Formula	Space group	Theory	Result	measured
half-Heusler YNiBi	-	r2SCAN	crystal density 8.83 g/cc; energy relative to competing phases -3 meV atom⁻¹; cohesive energy of the solid 4.44 eV/atom	-
PbYMn<sub>2</sub>Te<sub>8</sub>	#99	r²SCAN+rVV10	crystal density 6.26 g/cc; energy relative to competing phases 71 meV atom⁻¹; cohesive energy of the solid 3.44 eV/atom; N(E<sub>F</sub>) 0.42 per eV per atom	-
HgZnGeS<sub>4</sub>	#82	r2SCAN	crystal density 4.94 g/cc; energy relative to competing phases 12 meV atom⁻¹; cohesive energy of the solid 3.03 eV/atom	-
Cr<sub>2</sub>Os<sub>6</sub>C	#164	r2SCAN	crystal density 18.43 g/cc; cohesive energy of the solid 7.01 eV/atom; N(E<sub>F</sub>) 0.612 per eV per atom	-
MoN (molybdenum mononitride)	#36	r2SCAN	crystal density 9.07 g/cc; cohesive energy of the solid 5.73 eV/atom; N(E<sub>F</sub>) 0.347 per eV per atom	MoN (phase not stated): density 9180 kg/m³
CaNiCo2O6	Cmcm	r2SCAN	crystal density 4.70 g/cc; energy relative to competing phases -21 meV atom⁻¹; cohesive energy of the solid 5.02 eV/atom	-
Sc3CoGa11	P4/mmm	r2SCAN	crystal density 6.50 g/cc; energy relative to competing phases 1 meV atom⁻¹; cohesive energy of the solid 3.68 eV/atom; N(E<sub>F</sub>) 0.34 per eV per atom	-
M-yttrium niobate	-	r2SCAN	crystal density 5.53 g/cc; energy relative to competing phases -113 meV atom⁻¹; cohesive energy of the solid 7.12 eV/atom	density 5.57 g/cm³ (β-fergusonite, calculated from cell)
K<sub>3</sub>Ta<sub>3</sub>O<sub>6</sub>(BO<sub>3</sub>)<sub>2</sub>	#189	r2SCAN	crystal density 5.54 g/cc; energy relative to competing phases -16 meV atom⁻¹; cohesive energy of the solid 6.51 eV/atom	density 5.61 g/cm³ (single crystal, measured density)
VN (vanadium nitride)	#160	r2SCAN	crystal density 6.30 g/cc; energy relative to competing phases 35 meV atom⁻¹; cohesive energy of the solid 6.04 eV/atom; N(E<sub>F</sub>) 0.11 per eV per atom	VN (cubic, Fm-3m): cohesive energy 6.24 eV per atom (atomization enthalpy at 298 K, thermochemical cycle); VN (face-centred cubic, Fm-3m): density 6.1 g/cm³
YTa<sub>2</sub>NbO<sub>6</sub>	#8	r2SCAN	crystal density 8.26 g/cc; energy relative to competing phases 265 meV atom⁻¹; cohesive energy of the solid 7.11 eV/atom	-
HfTe<sub>4</sub>	#124	r²SCAN+rVV10	crystal density 7.31 g/cc; energy relative to competing phases 20 meV atom⁻¹; cohesive energy of the solid 3.92 eV/atom; N(E<sub>F</sub>) 0.20 per eV per atom	-
Cs3NiO3	P-1	r²SCAN+U	crystal density 4.84 g/cc; energy relative to competing phases -17 meV atom⁻¹	-
ErHf<sub>3</sub>Ru<sub>4</sub>	#229	r2SCAN	crystal density 13.33 g/cc; energy relative to competing phases 24 meV atom⁻¹; N(E<sub>F</sub>) 0.22 per eV per atom	-
half-Heusler HfNiSi	-	r2SCAN	crystal density 9.27 g/cc; energy relative to competing phases 58 meV atom⁻¹	-
ordered Zr<sub>0.5</sub>Ti<sub>0.5</sub>	#187	r2SCAN	crystal density 5.63 g/cc; energy relative to competing phases 48 meV atom⁻¹; cohesive energy of the solid 5.14 eV/atom; N(E<sub>F</sub>) 0.89 per eV per atom	-
Ba<sub>6</sub>V<sub>4</sub>SeS<sub>15</sub>	#161	r2SCAN	crystal density 3.41 g/cc; energy relative to competing phases 20 meV atom⁻¹; cohesive energy of the solid 4.67 eV/atom	-
Si<sub>2</sub>(CN<sub>2</sub>)N<sub>2</sub>	#9	r²SCAN+rVV10	crystal density 2.33 g/cc; energy relative to competing phases 96 meV atom⁻¹; cohesive energy of the solid 6.03 eV/atom	-
delta-uranium trioxide	-	r2SCAN	crystal density 6.69 g/cc; energy relative to competing phases 19 meV atom⁻¹; cohesive energy of the solid 6.72 eV/atom	density 6.67 g/cm³ (δ, X-ray)
CaIn<sub>2</sub>Se<sub>4</sub>	#66	r²SCAN+rVV10	crystal density 5.08 g/cc; energy relative to competing phases 24 meV atom⁻¹; cohesive energy of the solid 3.74 eV/atom	-
NaW<sub>2</sub>N<sub>3</sub>	#166	r2SCAN	crystal density 11.41 g/cc; cohesive energy of the solid 5.81 eV/atom; N(E<sub>F</sub>) 0.20 per eV per atom	-
LuMg<sub>2</sub>N<sub>2</sub>	#164	r²SCAN+rVV10	crystal density 5.67 g/cc; energy relative to competing phases 130 meV atom⁻¹; cohesive energy of the solid 4.78 eV/atom; N(E<sub>F</sub>) 0.13 per eV per atom	-
Li2HfAs2	P-3m1	HSEsol	crystal density 6.35 g/cc; energy relative to competing phases -31 meV atom⁻¹	-
ordered Sn<sub>0.75</sub>Ge<sub>0.25</sub>Te	#160	r2SCAN	crystal density 6.17 g/cc; energy relative to competing phases 20 meV atom⁻¹; cohesive energy of the solid 3.04 eV/atom	-
Fr4Pd	Cmcm	r²SCAN+rVV10	crystal density 4.31 g/cc; energy relative to competing phases 61 meV atom⁻¹; N(E<sub>F</sub>) 0.74 per eV per atom	-
ScHfIr2BiTe	I-4	r2SCAN	crystal density 12.15 g/cc; cohesive energy of the solid 5.73 eV/atom; N(E<sub>F</sub>) 0.00 per eV per atom	-
MgPdCu<sub>2</sub>AgBi	#8	r2SCAN	crystal density 9.34 g/cc; energy relative to competing phases 163 meV atom⁻¹; cohesive energy of the solid 3.21 eV/atom; N(E<sub>F</sub>) 0.17 per eV per atom	-
GeOs<sub>2</sub>SiS<sub>4</sub>	#1	r2SCAN	crystal density 7.28 g/cc; energy relative to competing phases 177 meV atom⁻¹; cohesive energy of the solid 4.89 eV/atom	-
LiSr<sub>6</sub>Y<sub>2</sub>O<sub>9</sub>	#162	r2SCAN	crystal density 5.05 g/cc; energy relative to competing phases 92 meV atom⁻¹; cohesive energy of the solid 5.54 eV/atom; N(E<sub>F</sub>) 0.15 per eV per atom	-
MoRu<sub>3</sub>Ge<sub>3</sub>Si	#146	r2SCAN	crystal density 9.42 g/cc; energy relative to competing phases 111 meV atom⁻¹; cohesive energy of the solid 5.36 eV/atom; N(E<sub>F</sub>) 0.68 per eV per atom	-
CsPb<sub>2</sub>F<sub>6</sub>	#225	r²SCAN+rVV10	crystal density 5.54 g/cc; energy relative to competing phases 147 meV atom⁻¹; cohesive energy of the solid 3.87 eV/atom; N(E<sub>F</sub>) 0.16 per eV per atom	-
InNb<sub>2</sub>O<sub>6</sub>	#136	r2SCAN	crystal density 6.03 g/cc; energy relative to competing phases 74 meV atom⁻¹; cohesive energy of the solid 6.13 eV/atom; N(E<sub>F</sub>) 0.05 per eV per atom	-